First-principles data

MACE-MPA-0 (machine-learned potential) run on Gd₆TeO₁₂ (space group No. 148) finished: energy of formation = -3.22 eV per atom
r2SCAN run on TiNbRu (space group No. 107) finished: energy of formation = -0.48 eV per atom
optB88-vdW run on HfIrPtAu (space group No. 47) finished: energy of formation = -0.74 eV per atom
r2SCAN run on ordered CdS₀.₈Se₀.₂ (space group No. 160) finished: energy of formation = -0.81 eV per atom
PBEsol run on CsVS2 (space group C2/c) finished: energy of formation = -1.15 eV per atom
r2SCAN+SOC run on TiW₂MoSi₈ (space group No. 65) finished: energy of formation = -0.36 eV per atom
r2SCAN-L run on Mg4LaCd (space group P4/mmm) finished: energy of formation = -0.08 eV per atom
HSE06 run on tetragonal AgInS₂ finished: energy of formation = -0.56 eV per atom
LDA run on AgCuC2 (space group C2/m) (remark: doubtful: it includes the strain energy of another functional's geometry) finished: energy of formation = 1.92 eV per atom
r2SCAN run on ordered CGe₀.₅Si₃.₅ (space group No. 44) finished: energy of formation = 0.29 eV per atom
vdW-DF2 run on InPO₄ (space group No. 216) finished: energy of formation = -1.67 eV per atom
LDA run on Sc₃AuZn₃Si₂ (space group No. 189) finished: energy of formation = -0.74 eV per atom